DFT results

SiIN(C(CH3)(NCH3))(CH3)* → SiN(C(CH3)(NCH3))(CH3)* + I* on the Ni/Si-terminated NiSi(111) surface by RPBE//rev-vdW-DF2 (remark: not checked against measurements) => ΔrE for separately adsorbed species -1.01 eV
Be_i in amorphous Ta2N, initial guess: largest voids, structure relaxed, mean across sites by RPBE on r2SCAN geometries (remark: the same calculation in r2SCAN missed its lab check; a learned potential made the glass; the glass settled further at some sites; single hops understate the barrier to diffusion) => minimum migration energy for one hop 0.97 eV, E_sol(TS) of the lowest-barrier hop, ref. bulk Be 0.79 eV
isolated neutral Ru–Hg diatomic system, lowest-energy state found, with respect to the isolated atoms by scalar-relativistic r2SCAN (remark: not checked against measurements) => interatomic potential at 2.6 Å -0.388 eV
vacuum-separated Hf0.5Zr0.5O2 (110) slab containing 6 cation planes and constructed from the tetragonal structure (space group P42/nmc), cations ordered in alternating Hf and Zr planes, 1 H2O added to each face of the 26 Å² surface cell, Miller indices for a 3.6 × 3.6 × 5.2 Å cell by r2SCAN+rVV10 (remark: not checked against measurements; it may have no barrier to the lower form; only metastable) => (d_1,2 − d_bulk)/d_bulk for cation planes numbered from the surface (mean over both sides of the slab) 1.1 %, (d_2,3 − d_bulk)/d_bulk for cation planes numbered from the surface (mean over both sides of the slab) -0.6 %, (d_3,4 − d_bulk)/d_bulk for cation planes numbered from the surface (mean over both sides of the slab) 1.5 %